First-principles data

We ran r2SCAN on In7Si2 (space group Cmce) and found that its net magnetic moment μ is 0.0 Bohr magnetons per atom. We ran r²SCAN+U on NaMnOF$_{2}$ (space group Cmcm) and found that its bulk modulus is 85 GPa. When Sc$_{4}$InN$_{5}$ (space group R$\bar{3}$m) is calculated with r2SCAN, the heat of formation is -1.7 eV atom⁻¹. When RbBa$_{2}$BiTe (space group Pnma) is calculated with r²SCAN+rVV10, the bulk modulus is 20 GPa. We ran r2SCAN on BaY$_{2}$TiO$_{6}$ (space group R3) and found that its volume is 14 Å^3/atom. We ran HSE06 on Sr2ReO4 (space group I4/mmm) and found that its heat of formation is -2.4 eV atom⁻¹. We ran r2SCAN on Li3MgTi6V2N12 (space group P-1) and found that its density is 4.56 g/cm3, its E$_{compound}$ − E$_{competing}$ phases is 27 meV/atom, its cohesive energy (E$_{coh}$) is 5.73 eV atom⁻¹ and its electronic density of states at the Fermi level N(E$_{F}$) is 0.15 per eV per atom. When Y$_{2}$Cr$_{3}$Sn$_{5}$ (space group Amm2) is calculated with r2SCAN (remark: the magnetic order is undecided), the net magnetic moment μ is 0.4 Bohr magnetons per atom. We ran PBEsol on full-Heusler Co$_{2}$ZrSn and found that its shear modulus of elasticity is 83 GPa and its elastic modulus (E) is 215 GPa. We ran r2SCAN on Ca$_{7}$LaCo$_{8}$N$_{8}$ (space group I$\bar{4}$m2) and found that its computed energy band gap is 0.0 eV. When Fe$_{4}$Al$_{2}$GeSi (space group P4/mmm) is calculated with r2SCAN (remark: the magnetic order is undecided), the maximum local magnetic moment is 0.19 μ_B, the J$_{s}$ is 0.09 T, the absolute DOS spin polarization at E$_{F}$ is 57 % and the lowest energy among non-FM spin configurations, referenced to FM is 3 meV per magnetic atom. We ran r2SCAN on HfTi5Cr6Ge6 (space group P21/m) and found that its density is 6.95 g/cm3, its E$_{compound}$ − E$_{competing}$ phases is 18 meV/atom, its cohesive energy (E$_{coh}$) is 4.56 eV atom⁻¹ and its electronic density of states at the Fermi level N(E$_{F}$) is 0.50 per eV per atom. When Sr$_{3}$PbSe$_{4}$ (space group I4/mmm) is calculated with r²SCAN+rVV10, the shear modulus of elasticity is 29 GPa and the elastic modulus (E) is 73 GPa. We ran r²SCAN+U on Hf$_{2}$TiO$_{5}$ (space group P2$_{1}$/c) and found that its heat of formation is -3.5 eV atom⁻¹. We ran r2SCAN on ScSi$_{2}$O$_{6}$ (space group P2$_{1}$/m) and found that its heat of formation is -3.1 eV atom⁻¹. We ran r²SCAN+rVV10 on Ti2MoAs5 (space group Cm) and found that its heat of formation is -0.6 eV atom⁻¹.